Simulation summary

According to DFT (r2SCAN), ZnZr$_4$In$_5$ in P4/mmm (lattice parameters set to MgZr$_4$In$_5$ values) has a calculated energy gap of 0.00 eV. According to WC, Cs$_4$KCuO$_2$Se in P4/mmm has a calculated energy gap of 0.84 eV. As measured, unstrained Se (P3121) has a band gap of 1.79 eV. According to HSE06+D3, trigonal Se in P3121 (+3% shear strain between [11-20] and [0001]) has a calculated energy gap of 2.03 eV. According to DFT (LDA), BaBiSbO6 in P312 (on the lattice of BaBiAsO6) has a calculated energy gap of 2.25 eV. According to HSE06+D3, CO$_2$ in P4$_2$/mnm (P = 4 GPa) has a calculated energy gap of 8.51 eV. When unstrained MgSiO3 (enstatite, Pbca) is measured, the band gap is 8.8 eV (300 K, normal-incidence specular reflectance). At the DFT (r2SCAN) level, MgSiO$_3$ post-perovskite (uniaxial [100] strain of +2.4%, laterally clamped) shows a calculated energy gap of 5.58 eV. In the lab, unstrained Co2B (I4/mcm) shows a band gap of 0 eV (a metal, no gap). According to HSE12s, Co$_2$B in I4/mcm (uniaxial strain ∥ [110]: -1%) (remark: doubtful: the cell isn't fully relaxed) has a calculated energy gap of 0.00 eV. According to DFT (LDA), Ga$_2$Si$_2$O$_7$ in C2/m (lattice parameters set to In$_2$Si$_2$O$_7$ values) has a calculated energy gap of 1.91 eV.